Q: What does PET-MAD-S 1.6 (machine-learned potential) give for Ti3IrAgIn3 (P-6, no. 174) (remark: without LO-TO splitting)?
A: The highest zone-center phonon frequency is 266 cm⁻¹.

Q: What does DFT-PBEsol give for LiSc2NbO6 (R3, no. 146) (ε_biax = +1.5% in the (0001) plane) (remark: without LO-TO splitting)?
A: The highest zone-center phonon frequency is 707 cm⁻¹.

Q: What does PET-OMat-S (machine-learned potential) give for Ta4NiIr7 (C2/m, no. 12) (ε_biax = +1% in the (001) plane) (remark: without LO-TO splitting)?
A: The highest zone-center phonon frequency is 189 cm⁻¹.

Task: estimate the HSE06+D3 result for Na2HfI6 (R-3, no. 148) (remark: without LO-TO splitting).
Answer: highest zone-center phonon frequency 165 cm⁻¹